formula & space group & theory & result \\
\hline
CaMgAl & Amm2 & r2SCAN meta-GGA & spectral extent of optical hyperbolicity 0.00 eV; mean imaginary part of the interband dielectric function from 800 to 2500 nm 52 \\
C13H11AgClN3 & P-1 & r²SCAN+rVV10 & average electron effective mass 7.30 m₀ \\
Mn3Ni12Ag & P4/mmm, no. 123 & r2SCAN meta-GGA & number of electrons in occupied 3d states per Mn atom 5.7; mean energy of the filled manganese 3d states measured from the Fermi level -2.53 eV; number of electrons in occupied 3d states per Ni atom 8.8; mean energy of the filled nickel 3d states measured from the Fermi level -2.03 eV; number of electrons in occupied 4d states per Ag atom 9.8; mean energy of the filled silver 4d states measured from the Fermi level -5.50 eV \\
SmZn2Al2 & I4/mmm, no. 139 & r2SCAN meta-GGA & number of electrons in occupied 5d states per Sm atom 2.6; mean energy of the filled samarium 5d states measured from the Fermi level -2.06 eV; number of electrons in occupied 3d states per Zn atom 9.9; mean energy of the filled zinc 3d states measured from the Fermi level -7.69 eV; number of electrons in occupied 3p states per Al atom 2.7; mean energy of the filled aluminum 3p states measured from the Fermi level -3.25 eV \\
Ca5Sb2Te2 & Cmce & r²SCAN+rVV10 & E above hull 33 meV atom⁻¹; cohesive energy Ec 3.92 eV/atom; mass per unit volume 4.15 g/cm3; formation energy with SOC -1.512 eV/atom \\
Na6IF12 & R-3 & r2SCAN meta-GGA & Fermi-level density of states 0.28 per eV per atom \\
LaPdAgAu & R3m, no. 160 & r2SCAN meta-GGA & absolute value of the nuclear quadrupole coupling constant of palladium 159 MHz; highest pure quadrupole resonance frequency of palladium 47.6 MHz; EFG Vzz (Ag) 10.0 ×10²¹ V/m²; electric field gradient asymmetry η at the silver nucleus 0.00 \\
C14H13N3O2 & P-1 & r²SCAN+rVV10 & ΔHf -0.11 eV/atom \\
MnPtZn2 & Pmmn, no. 59 & r2SCAN meta-GGA & bulk modulus B0 140 GPa \\
Tl2Sc2SnS6 & C2/m, no. 12 & r²SCAN+rVV10 & average Tl Bader charge 0.65 e; average Sc Bader charge 1.88 e; average Sn Bader charge 1.71 e; average S Bader charge -1.13 e \\
YScRu2 & Fm-3m, no. 225 & r2SCAN meta-GGA & number of electrons in occupied 4d states per Y atom 2.2; mean energy of the filled yttrium 4d states measured from the Fermi level -2.00 eV; number of electrons in occupied 3d states per Sc atom 1.7; mean energy of the filled scandium 3d states measured from the Fermi level -1.61 eV; number of electrons in occupied 4d states per Ru atom 7.5; mean energy of the filled ruthenium 4d states measured from the Fermi level -1.53 eV \\
Ta4SiC2 & Cmcm, no. 63 & r2SCAN meta-GGA & stiffness coefficient c11 416 GPa; stiffness coefficient c12 195 GPa; stiffness coefficient c13 183 GPa; stiffness coefficient c22 354 GPa; stiffness coefficient c23 222 GPa; stiffness coefficient c33 420 GPa \\